Calculated properties

isolated Mo adatom on Cu(111) with 0.25 ML of Mo substituted into the surface layer | r2SCAN+rVV10 (remark: not checked against measurements; functionals disagree on its spin; the added element's arrangement is assumed) | Ea for hopping along the fast-diffusion direction: 0.483 eV | exchange diffusion barrier with a surface atom: 0.722 eV
isolated Cl atom on a single MoTe2 layer | HSE06//r2SCAN+rVV10 (remark: the same calculation in r2SCAN+rVV10 missed its lab check on barriers) | Ea for hopping along the fast-diffusion direction: 0.209 eV